We ran r²SCAN on an O atom (bonded to 2 In and 1 Ga at 1.84 to 2.22 Å) in amorphous InGaZnO4 of low density (5.24 g/cm³) (defect-free, quenched sample 4) (remark: such values missed their lab check; a learned potential made the glass) and found that its quadrupole coupling C_Q of ¹⁷O is 5.92 MHz and its field-gradient asymmetry η is 0.47.